Simulation summary

crystal & space group & system & theory & result \\
\hline
VN2F4 & P-1 & - & rVV10 & magnetic moment per atom 0.1 μB per atom \\
MgPbP₂O₈ & C2/m, monoclinic & - & PET-OMAD-S (machine-learned potential) & mean atomic volume 12 Å3/atom \\
Y₂PdAg & P4/mmm, tetragonal & - & PBEsol & K_0 86 GPa \\
Cu2InGaTe4 & I-42m & +1.5% biaxial strain in the (001) plane & WC & mean atomic volume 29 Å3/atom \\